Computed values

rhombohedral ScGaAl2O6 [R3, rhombohedral] was studied in DFT-LDA, where its G_Hill equals 110.8 GPa, its modulus of elasticity (Hill average) equals 286.5 GPa, its C11 equals 409.0 GPa, its C12 equals 180.8 GPa, its C13 equals 133.3 GPa and its C33 equals 364.8 GPa.
Within r²SCAN, a (101) slab of defect stannite ZnIn2Se4 (d_slab = 10.2 Å) is found to have an average nearest-neighbor distance of 2.476 angstrom, a geometric slab thickness excluding atomic radii of 9.325 angstrom and a smallest interatomic separation of 2.388 angstrom.
Within MS2, a neutral H interstitial in tetragonal NbP [I4_1md, tetragonal] (supercell size: 36 atoms, chemical potential limit: P-rich) (remark: doubtful: it includes the strain energy of another functional's geometry) is found to have a defect formation enthalpy ΔH_f of -0.27 eV.
A (11-20) slab of hexagonal-diamond Ge [P6_3/mmc, hexagonal] (H-capped slab of thickness 12.2 Å) was studied in GGA-PBE, where its film thickness t between the outermost non-hydrogen atom centers equals 10.03 angstrom and its shortest distance between non-H atoms equals 2.460 angstrom.
rhombohedral Na3SbSeS3 [R3m, rhombohedral] was studied in GGA-PBE, where its mean clamped-ion dielectric constant equals 4.978 and its directionally averaged long-wavelength refractive index equals 2.231.
A (110)-oriented slab of LaSe (approximately 8 Å thick, with Pb on the outermost La sites) was studied in optB88-vdW, where its calculated band gap E_g equals 0.00 eV.
orthorhombic Ti3VO8 [C222, orthorhombic] was studied in DFT-LDA, where its net magnetization equals 0.07 μB per atom.
Within DFT-LDA, a sheet of InGaSe2 [P-3m1] (2 layers) is found to have an E_vac − E_CBM of 4.80 eV.
hexagonal TiGeO4 [P6_3mc, hexagonal] was studied in GGA-PBEsol, where its volume equals 22.6 Å³/atom.
Sb substituting for Se (site 1 of 2) in trigonal ordered AlTe0.25Se0.5S0.25 [P3m1, trigonal] (1/8 substitution) was studied in PBE+D3(BJ), where its lattice parameter a equals 3.820 angstrom, its c equals 15.97 angstrom, its ⟨d⟩ from the doped site to its 3 NNs equals 2.593 angstrom and its per-atom volume change ΔV/V_0 equals 0.558 %.
Al2PAs [R3m] was studied in DFT-LDA, where its mean clamped-ion dielectric constant equals 8.932.
A nanosheet of monoclinic GeAs (2L) was studied in DFT-LDA, where its E_vac − E_CBM equals 4.26 eV.
A sheet of GeBiSbTe4 [R3m] (1 layer) was studied in HSE06@PBE (remark: doubtful), where its E_vac − E_CBM equals 4.20 eV.
Within GGA-PBE, a nanosheet of ordered In0.5Ga0.5Te is found to have an E_vac − E_VBM of 5.34 eV.
Within optB88-vdW, a nanosheet of monoclinic PdTaNbS6 [Cm, monoclinic] (number of layers: 1) is found to have a workfunction of 5.73 eV.
A (10-10) slab of trigonal MnPtTe2 [P-3m1, trigonal] (d_slab = 3.7 Å) was studied in GGA-PBE, where its largest local magnetic moment (spin contribution) equals 4.338 μ_B.